Simulation summary

Within HSE06 hybrid DFT, YAlN₂ [No. 156] (-2.4% biaxial strain parallel to (0001)) is found to have a calculated smallest valence-to-conduction band gap at the same k-point of 3.609 eV.
Within DFT-LDA, Ge₂SbAsTe₅ [No. 156] (uniaxial strain ε = -0.8% along [11̄00]) is found to have a calculated smallest valence-to-conduction band gap at the same k-point of 0.252 eV.
Within HSE06@PBE, SnGe2Si3N8 [Pm] is found to have a calculated smallest valence-to-conduction band gap at the same k-point of 4.026 eV.
Within HSE06 hybrid DFT, a sheet of BiSbSeTe₂ is found to have a calculated smallest valence-to-conduction band gap at the same k-point of 1.389 eV.
Within HSE06 hybrid DFT, In₂Ga₂SSe₃ [No. 156] (uniaxial strain ε = -1% along [112̄0]) is found to have a calculated smallest valence-to-conduction band gap at the same k-point of 1.303 eV.
Within HSE06 hybrid DFT, zinc-blende CdSe [F-43m] is found to have a calculated smallest valence-to-conduction band gap at the same k-point of 1.562 eV. Measurements on CdSe (F-43m) find a band gap of 1.7 eV (sphalerite, 300 K, direct).
Within DFT (PBEsol), Li₆O₂ClBr [No. 123] (+1% biaxial strain parallel to (001)) is found to have a calculated smallest valence-to-conduction band gap at the same k-point of 4.484 eV.
YLuZr₂O₇ [No. 74] was studied in DFT (PBEsol), where its calculated smallest valence-to-conduction band gap at the same k-point equals 2.509 eV.
Within r2SCAN+D3(BJ)-ATM+SOC, zinc-blende ZnO is found to have a calculated smallest valence-to-conduction band gap at the same k-point of 1.108 eV. When it is measured, the band gap is 3.27 eV (zinc blende).
Within DFT (PBEsol), a sheet of PbSeO₃ (biaxially strained in plane by +0.75%) is found to have a calculated smallest valence-to-conduction band gap at the same k-point of 3.815 eV.
Within r2SCAN+rVV10, BiSbSe₃ [No. 8] is found to have a calculated smallest valence-to-conduction band gap at the same k-point of 0.356 eV.
Pb₃Zr₂TiO₉ [No. 38] ((100)-plane biaxial strain: -4.5%, cell clamped out of plane) was studied in r2SCAN0 (remark: doubtful: the step to a band edge, which was taken from another method's bands, may not hold here), where its calculated smallest valence-to-conduction band gap at the same k-point equals 5.024 eV.
LaOF [F-43m] was studied in HSE06@PBE, where its calculated smallest valence-to-conduction band gap at the same k-point equals 7.131 eV.
Within GW (G0W0 from PBE), CdI2-type MgI₂ (+1.6% biaxial strain parallel to (0001)) is found to have a calculated smallest valence-to-conduction band gap at the same k-point of 5.192 eV.
Within vdW-DF-cx, Zr4Se5S3 [Cm] (remark: doubtful: the gap is so narrow that the bands may be crossed or inverted) is found to have a calculated smallest valence-to-conduction band gap at the same k-point of 0.209 eV.
Within HSE06@PBE, SbSeS [C2/m] is found to have a calculated smallest valence-to-conduction band gap at the same k-point of 1.441 eV.